Relaxed structures from a DFT study of a Si dangling bond (backed by two Si and one Ge, a centre of the Pb family) near the interface of SiO2 on Si0.5Ge0.5(001) strained to Si

They can include metastable forms and reference structures, such as a clean host or a free molecule. Learned potentials proposed many of the starting structures, and made any amorphous part.

A reaction's end (Ge44H7O70Si89, net moment 1 μB), relaxed in HSE06:
210
Lattice="10.8886 0 0 0 10.8886 0 0.5626 0.159 30.5215" pbc="T T T"
O 2.883 8.135 0.158
O 8.388 2.659 0.271
Si 4.403 4.143 0.637
Si 1.709 7.066 0.602
Si 1.334 1.2 0.71
Si 3.94 9.3 0.656
Si 7.292 1.535 0.772
Si 7.521 7.334 0.772
Si 9.151 9.094 0.751
Si 9.461 3.768 0.851
Si 2.82 5.387 1.884
Ge 5.641 8.212 1.95
Ge 5.727 2.788 2.047
Si 8.327 5.481 2.003
Ge 0.151 8.22 1.964
Si 2.812 10.847 2.023
Si 8.292 10.809 2.117
Ge 0.134 2.615 2.169
Ge 4.233 1.367 3.349
Ge 4.227 6.752 3.313
Si 1.559 4.063 3.395
Ge 9.732 6.777 3.424
Si 1.499 9.53 3.444
Si 7.034 4.146 3.469
Si 6.9 9.538 3.483
Ge 9.643 1.25 3.552
Si 2.897 8.161 4.741
Si 2.917 2.744 4.779
Si 8.342 2.754 4.84
Ge 0.194 5.382 4.839
Ge 5.578 5.421 4.832
Si 8.33 8.179 4.785
Ge 0.162 10.797 4.932
Ge 5.55 10.886 4.859
Ge 1.585 1.365 6.216
Ge 6.987 1.38 6.228
Si 4.221 4.059 6.225
Si 9.685 4.056 6.239
Ge 1.593 6.797 6.204
Ge 7.004 6.81 6.215
Si 4.177 9.498 6.206
Si 9.631 9.466 6.265
Ge 0.196 2.742 7.634
Ge 5.621 2.759 7.645
Si 2.894 5.396 7.616
Si 8.334 5.395 7.608
Ge 0.174 8.152 7.627
Ge 5.606 8.206 7.611
Si 2.868 10.83 7.621
Si 8.312 10.854 7.62
Ge 4.212 1.344 8.996
Ge 9.681 1.337 9.012
Si 1.563 4.087 9.038
Si 7.03 4.078 9.046
Ge 4.237 6.779 9.011
Ge 9.679 6.754 9.025
Si 1.543 9.495 9.036
Si 6.978 9.54 9.03
Si 2.904 2.74 10.4
Si 8.39 2.748 10.431
Ge 5.64 5.417 10.433
Si 2.883 8.142 10.415
Si 8.329 8.168 10.372
Ge 11.048 10.832 10.434
Ge 5.588 10.879 10.427
Ge 11.068 5.393 10.467
Ge 1.58 1.351 11.798
Ge 7.011 1.382 11.804
Si 4.231 4.079 11.798
Ge 7.04 6.809 11.839
Si 4.2 9.506 11.781
Si 9.634 9.477 11.788
Si 9.713 4.058 11.891
Ge 1.58 6.766 11.894
Ge 5.642 2.82 13.209
Ge 5.613 8.229 13.175
Ge 11.007 8.175 13.223
Si 2.884 10.829 13.189
Si 8.268 10.784 13.157
Ge 0.251 2.715 13.269
Si 2.954 5.356 13.285
Si 8.375 5.428 13.264
Ge 4.318 1.295 14.493
Ge 9.637 1.26 14.479
Ge 4.281 6.852 14.61
Si 1.488 9.54 14.586
Si 6.944 9.522 14.646
Si 1.704 3.97 14.726
Si 6.979 4.176 14.66
Ge 9.692 6.798 14.729
Si 8.301 2.673 15.831
Si 2.824 8.2 15.933
Si 10.956 10.821 15.932
Ge 0.305 5.388 16.033
Ge 5.789 5.688 16.117
Si 8.285 8.224 16.076
Ge 5.599 10.882 16.103
H 3.502 1.782 16.64
Si 2.834 3.094 16.686
O 0.99 1.032 16.77
Si 9.881 3.745 17.107
Si 7.259 1.227 17.33
Si 1.817 6.665 17.381
Si 3.99 9.607 17.37
Si 9.394 9.802 17.36
Si 4.211 4.724 17.509
H 2.3 0.175 17.724
O 8.345 0.096 17.838
Si 0.483 2.174 17.844
Ge 6.952 7.165 17.776
O 1.854 3.02 18.039
O 3.108 5.851 17.979
O 2.962 10.563 18.221
H 9.357 4.268 18.369
O 6.746 2.131 18.591
O 1.029 7.312 18.64
O 9.899 9.021 18.711
O 5.045 4.194 18.797
Si 5.357 8.566 18.916
O 10.862 1.32 19.105
Si 6.327 3.449 19.43
Si 10.591 7.742 19.437
O 9.582 6.466 19.51
O 7.574 4.481 19.568
Si 8.013 6.049 19.711
O 5.923 9.858 19.782
O 4.782 7.528 20.055
Si 10.781 1.31 20.71
O 5.855 2.997 20.887
O 11.044 8.206 20.913
O 9.219 1.257 21.152
O 0.619 2.648 21.2
O 7.742 6.393 21.287
Si 5.59 10.397 21.28
O 0.608 10.85 21.255
O 4.582 0.761 21.354
O 3.239 2.984 21.506
Si 4.551 7.655 21.656
Si 4.68 2.323 21.755
O 1.564 4.973 21.929
Si 10.889 9.486 21.881
O 6.969 10.882 21.944
O 3.025 7.25 21.978
Si 1.766 3.358 22.075
O 4.891 9.179 22.088
O 9.3 9.712 22.126
Si 8.524 0.238 22.206
O 5.507 6.671 22.5
Si 7.008 6.128 22.711
Si 2.301 6.089 22.832
O 6.976 4.56 23.141
O 5.172 2.552 23.282
O 0.745 9.211 23.277
O 1.53 2.815 23.573
O 3.436 5.271 23.641
O 8.717 0.872 23.665
O 1.309 6.739 23.917
O 7.694 6.961 23.916
Si 6.184 3.513 24.103
H 1.989 3.217 24.315
Si 0.644 8.109 24.447
O 10.003 7.796 24.777
O 7.184 2.57 24.948
Si 8.046 1.21 25.078
O 5.326 4.381 25.166
Si 3.899 5.121 25.167
Si 8.582 7.243 25.236
O 7.118 10.835 25.516
O 2.74 4.185 25.818
O 1.364 8.66 25.763
O 4.013 6.564 25.862
O 9.267 1.463 26.102
O 8.763 5.848 26.052
O 7.938 8.385 26.194
O 5.415 8.818 26.246
H 2.839 10.617 26.384
Si 6.849 9.552 26.47
O 0.76 2.667 26.687
Si 4.516 7.655 26.944
Si 2.137 9.454 26.936
Si 2.037 3.553 27.124
Si 10.153 2.248 27.188
O 9.389 3.643 27.527
Si 8.993 5.218 27.524
O 3.221 8.402 27.566
O 3.138 2.629 27.855
O 5.321 4.152 27.934
O 5.385 6.833 28.045
O 1.075 9.968 28.045
O 6.893 10.143 27.982
O 1.622 4.773 28.084
O 10.201 6.055 28.238
O 5.392 1.458 28.282
O 7.612 5.389 28.336
O 10.356 1.2 28.414
Si 4.587 2.833 28.536
Si 6.029 5.457 28.608
Si 6.159 0.237 29.033
Si 0.603 5.532 29.073
Si 11.021 10.764 29.086
O 9.917 9.741 29.697
O 1.444 6.703 29.799
H 7.785 7.257 29.866
O 5.093 10.241 29.867
O 7.258 0.92 29.989
O 4.424 3.151 30.116
O 10.934 4.467 30.138
H 2.499 2.227 30.226
O 5.773 5.384 30.212
O 0.963 0.304 30.398
